Computed values

compound & space group & system & method & remark & energy relative to the Amm2 ordering with 100% unlike pairs [meV per atom] \\
\hline
orthorhombic Bi1 O6 Pb1 Sr1 Ta1 & Amm2, No. 38 & Amm2 ordering, 0% unlike pairs & HSE & doubtful: it includes the strain energy of another functional's geometry & -5.344 \\